First-principles data

Y2Mo2Ge2C, slab model of the (100) surface, about 9 Å thick (on the ordered crystal's own axes), with Cr for the outermost Mo by HSE06 hybrid DFT => net magnetic moment 0.66 μB/atom
RuCo2Ni2 (C2/m) by r2SCAN meta-GGA => net magnetic moment 1.15 μB/atom